{"compound": "NiClBr", "system": "two-dimensional crystal, bilayer, 0° twist, Cl atop Ni", "method": "LDA", "magnetic moment [μB per atom]": 0.7}
{"compound": "Sr2Ca2As2O", "space_group": "Cmm2", "system": "2 + 2 superlattice", "method": "r2SCAN", "volumetric mass density [g/cc]": 3.966, "avg. NN distance rNN [angstrom]": 2.651, "cell length a [angstrom]": 6.638, "lattice parameter b [angstrom]": 15.91, "c-axis lattice parameter [angstrom]": 6.682, "mean nearest-neighbour (NN) distance of strontium for a coordination number of 2 [angstrom]": 2.671}
{"compound": "Ge₄S₂TeSe", "space_group": "Pm", "system": "1/1 superlattice", "method": "rVV10", "polycrystalline shear modulus in the Voigt-Reuss-Hill approximation [GPa]": 14.44, "Young's modulus E in the Hill approximation [GPa]": 36.87, "maximum phonon frequency at Γ (simulation cell) [cm-1]": 282.0, "VRH Poisson's ratio": 0.277}
{"compound": "ordered Sn₀.₂₅Si₀.₃₇₅Ge₀.₃₇₅", "space_group": "P2₁", "system": "2/2 superlattice", "method": "SevenNet-l3i5 (machine-learned potential)", "polycrystalline shear modulus in the Voigt-Reuss-Hill approximation [GPa]": 26.19, "Young's modulus E in the Hill approximation [GPa]": 68.73}
{"compound": "SnO2", "system": "sheet, two layers, turned 180°, O over O", "method": "PBE+D3(BJ)", "bilayer binding energy [J m-2]": 0.190}
{"compound": "Ba2F2BrCl", "space_group": "P4mm", "system": "1 + 1 superlattice", "method": "revPBE", "average volume per atom [A^3/atom]": 27}
{"compound": "CrFeC₂", "space_group": "P-6m2", "method": "LDA", "magnetic moment [μB per atom]": 0.5}
{"compound": "HfCrCN", "space_group": "P3m1", "method": "PBE", "remark": "not the ground state", "density of states within about 0.4 eV of the Fermi energy [states/eV per atom]": 0.568, "spin polarization near EF [%]": 52.18, "largest local spin magnetic moment μ_spin [μB]": 2.096}
{"compound": "WMo₂", "space_group": "Fmmm", "method": "r2SCAN", "density of states within about 0.4 eV of the Fermi energy [states/eV per atom]": 0.538}
{"compound": "CoNiGe₄", "space_group": "P4/mmm", "method": "revPBE", "density of states within about 0.4 eV of the Fermi energy [states/eV per atom]": 0.378}
{"compound": "VGeSi", "space_group": "F222", "method": "optB88-vdW", "remark": "doubtful: it includes the strain energy of another functional's geometry", "formation enthalpy [eV per atom]": -0.1}
{"compound": "Zn₂Cd₂S₂TeSe", "space_group": "Fmm2", "system": "1/1 superlattice", "method": "PBE", "average volume per atom [A^3/atom]": 26}
{"compound": "C", "system": "two-dimensional crystal, parallel-stacked bilayer, C on top of C", "method": "r2SCAN", "remark": "doubtful", "WF [eV]": 4.3}
{"compound": "Pb2Sn2S2TeSe", "space_group": "Pm", "system": "1 + 1 superlattice", "method": "PBE", "mean nearest-neighbour (NN) distance of selenium for a coordination number of 6 [angstrom]": 3.133, "mean nearest-neighbour (NN) distance of tellurium for a coordination number of 6 [angstrom]": 3.193}
{"compound": "Nb₂S₂TeSe", "space_group": "R3m", "system": "2/2 superlattice", "method": "PBE+D3(BJ)", "formation enthalpy [eV per atom]": -0.9}
{"compound": "KLiClI", "space_group": "R3m", "method": "PBE", "calculated bandgap [eV]": 3.7}
{"compound": "ordered GaP₀.₇₅As₀.₂₅", "space_group": "Amm2", "method": "PBE", "hole conductivity effective mass (directional harmonic mean) [m₀]": 0.159}
{"compound": "CsSnClIBr", "space_group": "Pmmm", "system": "1 + 1 superlattice", "method": "PBE", "effective mass of electrons [m₀]": 0.71}
{"compound": "MoTe₂", "system": "two-dimensional crystal", "method": "LDA", "ionization energy [eV]": 5.2}
{"compound": "BiSbSTe₂", "system": "two-dimensional crystal, parallel-stacked bilayer, Te on top of Te", "method": "PBE+D3", "remark": "doubtful", "conduction band minimum below the vacuum level [eV]": 4.3}
{"compound": "FeCo₂Ni", "space_group": "P3m1", "method": "MEAM (force field)", "second-order elastic constant C44 [GPa]": 69.98, "VRH Poisson's ratio": 0.321, "longitudinal wave speed cL in a polycrystal [km s⁻¹]": 5.975, "aggregate shear-wave velocity VS [km s⁻¹]": 3.067, "Debye characteristic temperature from elastic data [K]": 456.8}
{"compound": "VSnSe2S2", "space_group": "P2/m", "system": "2 + 2 superlattice", "method": "LDA", "density of states within about 0.4 eV of the Fermi energy [states/eV per atom]": 0.575, "spin polarization near EF [%]": 20.94, "largest local spin magnetic moment μ_spin [μB]": 0.589}
{"compound": "SnS₂", "system": "two-dimensional crystal, 2L, θ = 0°, S aligned over a deeper S atom", "method": "HSE06@PBE", "calculated smallest direct gap [eV]": 2.530}
{"compound": "Y₂InN₃", "space_group": "Immm", "method": "LDA", "remark": "doubtful: it includes the strain energy of another functional's geometry", "formation enthalpy [eV per atom]": -1.4}